| Formula | Space group | System | Theory | Remark | Result |
|---|---|---|---|---|---|
| PtIn6Ge2O9 | Fm-3m | Cr on Pt's site | r2SCAN with HSE06 band edges | - | 0–0 transition energy for electron capture starting from charge state 0 1.65 eV; Franck–Condon relaxation energy on electron trapping by the 0 charge state 0.42 eV; mean phonon energy ħω for electron capture at q = 0 50 meV; lower bound on the HR factor for electron capture at charge 0 8.4; classical NMP barrier (e⁻ capture, initial charge state 0) 0.91 eV; luminescence peak if a centre of charge 0 captures an electron radiatively 1.23 eV |
| chalcopyrite MgSiP$_{2}$ | I$\bar{4}$2d | As substituting for Si (As$_{Si}$) | r2SCAN with HSE06 band edges | - | ZPL (h⁺ capture at q = 0) 1.65 eV; lattice reorganization energy λ (h⁺ capture, initial q = 0) 0.23 eV; avg. phonon energy (h⁺ capture at q = 0) 39 meV; lower limit of the Huang-Rhys parameter for hole capture at q = 0 5.8; classical hole capture barrier (q = 0) 2.23 eV; PL band maximum ħω_max for radiative capture of a VBM hole in charge state 0 1.42 eV |
| MgCdSe2 | P-4m2 | V on Mg's site | r2SCAN+rVV10 with HSE06 band edges | - | ZPL (h⁺ capture at q = 0) 1.73 eV; lattice reorganization energy λ (h⁺ capture, initial q = 0) 0.44 eV; avg. phonon energy (h⁺ capture at q = 0) 22 meV; lower limit of the Huang-Rhys parameter for hole capture at q = 0 19.6; classical hole capture barrier (q = 0) 0.95 eV; PL band maximum ħω_max for radiative capture of a VBM hole in charge state 0 1.29 eV |
| Y$_{4}$GeO$_{8}$ | Pnma | Ce substituting for Y (Ce$_{Y}$), Wyckoff site 4c, atomic coordinates 0.02, 0.25, 0.03 | r2SCAN with HSE06 band edges | - | ZPL (h⁺ capture at q = 0) 3.43 eV; lattice reorganization energy λ (h⁺ capture, initial q = 0) 0.94 eV; avg. phonon energy (h⁺ capture at q = 0) 65 meV; lower limit of the Huang-Rhys parameter for hole capture at q = 0 14.4; classical hole capture barrier (q = 0) 1.65 eV; PL band maximum ħω_max for radiative capture of a VBM hole in charge state 0 2.49 eV |
| SrB$_{2}$O$_{4}$ | Pbcn | Si substituting for B (Si$_{B}$) | r2SCAN with HSE06 band edges | - | ZPL (h⁺ capture at q = -1) 4.29 eV; lattice reorganization energy λ (h⁺ capture, initial q = -1) 2.15 eV; avg. phonon energy (h⁺ capture at q = -1) 74 meV; classical hole capture barrier (q = -1) 0.53 eV; PL band maximum ħω_max for radiative capture of a VBM hole in charge state -1 2.14 eV; emission FWHM at 300 K for hole capture in charge state -1 1.00 eV |
| antifluorite Na$_{2}$S | - | Ni substituting for Na (Ni$_{Na}$) | r2SCAN with HSE06 band edges | - | ZPL (h⁺ capture at q = 0) 1.84 eV; lattice reorganization energy λ (h⁺ capture, initial q = 0) 0.81 eV; avg. phonon energy (h⁺ capture at q = 0) 23 meV; lower limit of the Huang-Rhys parameter for hole capture at q = 0 35.0; classical hole capture barrier (q = 0) 0.33 eV; PL band maximum ħω_max for radiative capture of a VBM hole in charge state 0 1.03 eV |
| Ba$_{4}$Zr$_{3}$O$_{10}$ | I4/mmm | O vacancy (V$_{O}$), reduced coordinates (0, 0, 0.07), position 4e | r2SCAN with HSE06 band edges | further charges may be stable | ZPL (h⁺ capture at q = +1) 3.53 eV; lattice reorganization energy λ (h⁺ capture, initial q = +1) 1.03 eV; avg. phonon energy (h⁺ capture at q = +1) 54 meV; lower limit of the Huang-Rhys parameter for hole capture at q = +1 19.3; classical hole capture barrier (q = +1) 1.50 eV; PL band maximum ħω_max for radiative capture of a VBM hole in charge state +1 2.49 eV |
| Ag$_{3}$NSeO$_{3}$ | R3c | N-on-O antisite defect (N$_{O}$) | r2SCAN with HSE06 band edges | - | ZPL (h⁺ capture at q = -1) 1.15 eV; lattice reorganization energy λ (h⁺ capture, initial q = -1) 0.24 eV; avg. phonon energy (h⁺ capture at q = -1) 43 meV; classical hole capture barrier (q = -1) 0.84 eV; PL band maximum ħω_max for radiative capture of a VBM hole in charge state -1 0.90 eV; emission FWHM at 300 K for hole capture in charge state -1 0.29 eV |